With r2SCAN, we obtain for Hg3S2F2 (space group I213) an electron density of states mass of 0.34 m_e, an effective density of conduction states at 300 K of 5.1e+18 per cm³, a distance to the next conduction band of 1.24 eV, a hole mass of 3.5 m_e, a hole density of states mass of 12 m_e and an effective density of valence states at 300 K of 1e+21 per cm³.
Calculations on ordered Mg0.5Zn0.5S (space group P-4m2) with r2SCAN yield an electron density of states mass of 0.24 m_e, an effective density of conduction states at 300 K of 3e+18 per cm³, a distance to the next conduction band of 0.67 eV, a hole mass of 1.1 m_e, a hole density of states mass of 3.3 m_e and an effective density of valence states at 300 K of 1.5e+20 per cm³.
Calculations on Cs4La3ErS8 (space group R-3m) with r²SCAN+rVV10 yield an electron density of states mass of 0.85 m_e, an effective density of conduction states at 300 K of 2e+19 per cm³, a distance to the next conduction band of 0.02 eV, a hole mass of 1.5 m_e, a hole density of states mass of 3.2 m_e and an effective density of valence states at 300 K of 1.4e+20 per cm³.
Calculations on AgV2(P2O7)2 (space group P-1) with r²SCAN+U yield an electron density of states mass of 7.9 m_e, an effective density of conduction states at 300 K of 5.6e+20 per cm³, a distance to the next conduction band of its spin of 0.05 eV, a distance to the conduction bottom of the other spin of 0.92 eV, a hole mass of 4.4 m_e and a hole density of states mass of 4.6 m_e.
With r²SCAN+rVV10, we obtain for Ag5AsSe4 (space group P1) an electron density of states mass of 0.65 m_e, an effective density of conduction states at 300 K of 1.3e+19 per cm³, a distance to the next conduction band of 0.53 eV, a hole mass of 0.95 m_e, a hole density of states mass of 1.8 m_e and an effective density of valence states at 300 K of 6e+19 per cm³.
Calculations on Mg14ZnVO16 (space group Pmmm) with r²SCAN+U yield an electron density of states mass of 0.38 m_e, an effective density of conduction states at 300 K of 5.9e+18 per cm³, a distance to the next conduction band of its spin of 1.49 eV, a hole density of states mass of 28 m_e, an effective density of valence states at 300 K of 3.8e+21 per cm³ and a distance to the next valence band of its spin of 0.00 eV.
Calculations on Li3Mg2MoO6 (space group C2/m) with r²SCAN+U yield an electron density of states mass of 9.4 m_e, an effective density of conduction states at 300 K of 7.3e+20 per cm³, a distance to the next conduction band of its spin of 0.14 eV, a hole mass of 13 m_e, a hole density of states mass of 17 m_e and an effective density of valence states at 300 K of 1.7e+21 per cm³.
Calculations on C14H12CuN8S2 (space group C2/c) with r²SCAN+rVV10 yield an electron density of states mass of 18 m_e, an effective density of conduction states at 300 K of 2e+21 per cm³, a distance to the next conduction band of its spin of 1.98 eV, a hole mass of 12 m_e, a hole density of states mass of 8.7 m_e and an effective density of valence states at 300 K of 6.4e+20 per cm³.
With r²SCAN+U+rVV10, we obtain for Rb2NaVCl6 (space group Fm-3m) an electron density of states mass of 3.3 m_e, an effective density of conduction states at 300 K of 1.5e+20 per cm³, a distance to the next conduction band of its spin of 1.50 eV, a distance to the conduction bottom of the other spin of 1.18 eV, a hole mass of 4.7 m_e and a hole density of states mass of 5.0 m_e.
Calculations on SrTaF6 (space group R-3m) with r2SCAN yield an electron density of states mass of 11 m_e, an effective density of conduction states at 300 K of 9.4e+20 per cm³, a distance to the next conduction band of its spin of 0.00 eV, a hole mass of 33 m_e, a hole density of states mass of 21 m_e and an effective density of valence states at 300 K of 2.3e+21 per cm³.
Calculations on Cs2Co(SO4)2·6H2O (space group P21/c) with r²SCAN+U yield an electron density of states mass of 22 m_e, an effective density of conduction states at 300 K of 2.6e+21 per cm³, a distance to the next conduction band of its spin of 0.00 eV, a distance to the conduction bottom of the other spin of 1.01 eV, a hole density of states mass of 17 m_e and an effective density of valence states at 300 K of 1.7e+21 per cm³.
Calculations on KReF5 (space group C2/c) with r2SCAN yield an electron density of states mass of 8.8 m_e, an effective density of conduction states at 300 K of 6.6e+20 per cm³, a distance to the next conduction band of its spin of 0.32 eV, a hole mass of 48 m_e, a hole density of states mass of 21 m_e and an effective density of valence states at 300 K of 2.4e+21 per cm³.
Calculations on beta-silver tetraiodocadmate (space group I-42m) with r²SCAN+rVV10 yield an electron density of states mass of 0.27 m_e, an effective density of conduction states at 300 K of 3.5e+18 per cm³, a distance to the next conduction band of 1.53 eV, a hole mass of 1.0 m_e, a hole density of states mass of 1.8 m_e and an effective density of valence states at 300 K of 6.2e+19 per cm³.
Calculations on La3Mo2O10 (space group P1) with r²SCAN+U yield an electron density of states mass of 4.6 m_e, an effective density of conduction states at 300 K of 2.5e+20 per cm³, a distance to the next conduction band of its spin of 0.02 eV, a distance to the conduction bottom of the other spin of 0.04 eV, a hole mass of 11 m_e and a hole density of states mass of 8.9 m_e.
Calculations on CuZnAuO4 (space group Imma) with r2SCAN yield an electron density of states mass of 5.3 m_e, an effective density of conduction states at 300 K of 3.1e+20 per cm³, a distance to the next conduction band of 0.00 eV, a hole mass of 3.3 m_e, a hole density of states mass of 7.8 m_e and an effective density of valence states at 300 K of 5.4e+20 per cm³.
With r2SCAN, we obtain for Mg4B6O12S (space group I-43m) an electron density of states mass of 0.51 m_e, an effective density of conduction states at 300 K of 9.1e+18 per cm³, a distance to the next conduction band of 2.32 eV, a hole mass of 3.2 m_e, a hole density of states mass of 6.2 m_e and an effective density of valence states at 300 K of 3.8e+20 per cm³.
Calculations on Na3AuO2 (space group P42/mnm) with r2SCAN yield an electron density of states mass of 1.5 m_e, an effective density of conduction states at 300 K of 4.6e+19 per cm³, a distance to the next conduction band of 0.37 eV, a hole mass of 5.4 m_e, a hole density of states mass of 4.9 m_e and an effective density of valence states at 300 K of 2.7e+20 per cm³.
Calculations on Rb2CuVCl6 (space group P-3m1) with r²SCAN+U+rVV10 yield an electron density of states mass of 0.79 m_e, an effective density of conduction states at 300 K of 1.8e+19 per cm³, a distance to the next conduction band of its spin of 1.94 eV, a distance to the conduction bottom of the other spin of 1.47 eV, a hole mass of 14 m_e and a hole density of states mass of 13 m_e.
Calculations on Rb2TlFeCl6 (space group R-3m) with r²SCAN+U+rVV10 yield an electron density of states mass of 29 m_e, an effective density of conduction states at 300 K of 3.9e+21 per cm³, a distance to the next conduction band of its spin of 0.00 eV, a hole mass of 0.61 m_e, a hole density of states mass of 1.3 m_e and an effective density of valence states at 300 K of 3.7e+19 per cm³.
With r²SCAN+U, we obtain for K2CrH2F8 (space group P21/c) an electron density of states mass of 18 m_e, an effective density of conduction states at 300 K of 2e+21 per cm³, a distance to the next conduction band of its spin of 0.00 eV, a distance to the conduction bottom of the other spin of 1.46 eV, a hole density of states mass of 13 m_e and an effective density of valence states at 300 K of 1.2e+21 per cm³.
Calculations on Rb2LaBiSe4 (space group P2/m) with r²SCAN+rVV10 yield an electron density of states mass of 0.59 m_e, an effective density of conduction states at 300 K of 1.1e+19 per cm³, a distance to the next conduction band of 0.82 eV, a hole mass of 1.0 m_e, a hole density of states mass of 1.8 m_e and an effective density of valence states at 300 K of 6.2e+19 per cm³.
With r²SCAN+U, we obtain for ZnNiMoO(PO4)2 (space group Pnma) an electron density of states mass of 7.8 m_e, an effective density of conduction states at 300 K of 5.5e+20 per cm³, a distance to the next conduction band of its spin of 0.00 eV, a distance to the conduction bottom of the other spin of 0.61 eV, a hole mass of 2.5 m_e and a hole density of states mass of 2.8 m_e.
Calculations on BaCa3(CO3)4 (space group R32) with r2SCAN yield an electron density of states mass of 2.6 m_e, an effective density of conduction states at 300 K of 1.1e+20 per cm³, a distance to the next conduction band of 0.14 eV, a hole mass of 5.3 m_e, a hole density of states mass of 4.3 m_e and an effective density of valence states at 300 K of 2.2e+20 per cm³.
With r2SCAN, we obtain for Tl3Cd2SnF9 (space group P-3m1) an electron density of states mass of 3.4 m_e, an effective density of conduction states at 300 K of 1.6e+20 per cm³, a distance to the next conduction band of 0.00 eV, a hole mass of 2.8 m_e, a hole density of states mass of 4.1 m_e and an effective density of valence states at 300 K of 2.1e+20 per cm³.
Calculations on Co2SbBr8 (space group C2/m) with r²SCAN+U+rVV10 yield an electron density of states mass of 4.4 m_e, an effective density of conduction states at 300 K of 2.3e+20 per cm³, a distance to the next conduction band of its spin of 1.84 eV, a hole mass of 5.0 m_e, a hole density of states mass of 5.9 m_e and an effective density of valence states at 300 K of 3.6e+20 per cm³.
With r²SCAN+rVV10, we obtain for C7H12O2 (space group P21) an electron density of states mass of 13 m_e, an effective density of conduction states at 300 K of 1.2e+21 per cm³, a distance to the next conduction band of 0.00 eV, a hole mass of 4.7 m_e, a hole density of states mass of 7.0 m_e and an effective density of valence states at 300 K of 4.6e+20 per cm³.
Calculations on Li3Ca3Bi2Sb (space group P-62m) with r²SCAN+rVV10 yield an electron density of states mass of 0.42 m_e, an effective density of conduction states at 300 K of 6.8e+18 per cm³, a distance to the next conduction band of 0.77 eV, a hole mass of 0.37 m_e, a hole density of states mass of 0.47 m_e and an effective density of valence states at 300 K of 8.1e+18 per cm³.
With r²SCAN+U+rVV10, we obtain for CoC4O4·4H2O (space group C2/c) an electron density of states mass of 5.4 m_e, an effective density of conduction states at 300 K of 3.2e+20 per cm³, a distance to the next conduction band of its spin of 0.08 eV, a hole mass of 2.2 m_e, a hole density of states mass of 2.8 m_e and an effective density of valence states at 300 K of 1.2e+20 per cm³.
Calculations on Hf3O3N2 (space group Cm) with r2SCAN yield an electron density of states mass of 2.5 m_e, an effective density of conduction states at 300 K of 9.7e+19 per cm³, a distance to the next conduction band of 0.16 eV, a hole mass of 1.7 m_e, a hole density of states mass of 5.5 m_e and an effective density of valence states at 300 K of 3.2e+20 per cm³.
Calculations on Cs2CeGdS4 (space group P-3m1) with r²SCAN+rVV10 yield an electron density of states mass of 1.4 m_e, an effective density of conduction states at 300 K of 4e+19 per cm³, a distance to the next conduction band of its spin of 0.00 eV, a hole density of states mass of 15 m_e, an effective density of valence states at 300 K of 1.4e+21 per cm³ and a distance to the next valence band of its spin of 0.00 eV.
With r²SCAN+rVV10, we obtain for Tb2TeS2 (space group Immm) an electron density of states mass of 0.57 m_e, an effective density of conduction states at 300 K of 1.1e+19 per cm³, a distance to the next conduction band of 0.49 eV, a hole mass of 0.49 m_e, a hole density of states mass of 0.67 m_e and an effective density of valence states at 300 K of 1.4e+19 per cm³.
With r²SCAN+rVV10, we obtain for C22H38N2O6S2 (space group P-1) an electron density of states mass of 8.6 m_e, an effective density of conduction states at 300 K of 6.3e+20 per cm³, a distance to the next conduction band of 0.88 eV, a hole mass of 25 m_e, a hole density of states mass of 15 m_e and an effective density of valence states at 300 K of 1.4e+21 per cm³.